Simulation summary

Q: What does r2SCAN give for the (101) surface of BaCrO4 (space group I41/a) (no spin) (remark: perhaps lowered by a distortion)?
A: The surface energy γ is 0.46 J/m2.

Q: What does HSE06 give for Cu3Sc2AlO6 (space group P6322, No. 182)?
A: The calculated smallest direct band-gap energy Eg,dir is 3.77 eV.

Task: estimate the r2SCAN result for Li3CuHgZnSnSiS8 (space group P1, No. 1).
Answer: density 3.77 g cm⁻³, E_hull (compound itself excluded from the hull) 11 meV/atom and crystal binding energy relative to isolated atoms 3.53 eV per atom

Task: estimate the PBEsol result for La2YThN4 (space group R-3m).
Answer: density 8.07 g cm⁻³, E_hull (compound itself excluded from the hull) 28 meV/atom and density of states at the Fermi level 0.21 per eV per atom